wurtz-kesterite Li₂ZnGeSe₄ (calculated at 600 K) was studied in r²SCAN, where its lattice thermal conductivity within one 100 nm grain (a) equals 1.5 W/(m K), its lattice thermal conductivity within one 100 nm grain (b) equals 1.3 W/(m K) and its lattice thermal conductivity within one 100 nm grain (c) equals 1.4 W/(m K). monoclinic SrLaMnTaO₆ in Pc, monoclinic (calculated at 600 K) was studied in r2SCAN+U, where its lattice thermal conductivity within one 100 nm grain (a) equals 1.6 W/(m K), its lattice thermal conductivity within one 100 nm grain (b) equals 1.4 W/(m K) and its lattice thermal conductivity within one 100 nm grain (c) equals 1.6 W/(m K). Within r²SCAN, theta-Al₂O₃ (calculated at 300 K) is found to have a lattice thermal conductivity within one 100 nm grain (a) of 15 W/(m K), a lattice thermal conductivity within one 100 nm grain (b) of 34 W/(m K) and a lattice thermal conductivity within one 100 nm grain (c) of 17 W/(m K). Within r2SCAN+rVV10, orthorhombic Ba₂NiZrS₅ in Cmc2₁, orthorhombic (calculated at 600 K) is found to have a lattice thermal conductivity within one 100 nm grain (a) of 1.6 W/(m K), a lattice thermal conductivity within one 100 nm grain (b) of 0.49 W/(m K) and a lattice thermal conductivity within one 100 nm grain (c) of 0.57 W/(m K). Mg2GeI6 in P-31m (at 300 K) was studied in r2SCAN+rVV10, where its lattice thermal conductivity within one 100 nm grain (a) equals 1.6 W/(m K), its lattice thermal conductivity within one 100 nm grain (b) equals 1.6 W/(m K) and its lattice thermal conductivity within one 100 nm grain (c) equals 0.41 W/(m K). triclinic Ce₂AuP₂O in P1̄, triclinic (calculated at 600 K) was studied in r²SCAN, where its lattice thermal conductivity within one 100 nm grain (a) equals 1.7 W/(m K), its lattice thermal conductivity within one 100 nm grain (b) equals 0.94 W/(m K) and its lattice thermal conductivity within one 100 nm grain (c) equals 0.79 W/(m K). orthorhombic Sr₃MgGeN₄ in Pnna, orthorhombic (calculated at 600 K) was studied in r²SCAN, where its lattice thermal conductivity within one 100 nm grain (a) equals 1.7 W/(m K), its lattice thermal conductivity within one 100 nm grain (b) equals 2.0 W/(m K) and its lattice thermal conductivity within one 100 nm grain (c) equals 1.4 W/(m K). Within r2SCAN+rVV10, O'-form P₂O₅ (calculated at 300 K) is found to have a lattice thermal conductivity within one 100 nm grain (a) of 2.8 W/(m K), a lattice thermal conductivity within one 100 nm grain (b) of 11 W/(m K) and a lattice thermal conductivity within one 100 nm grain (c) of 4.2 W/(m K).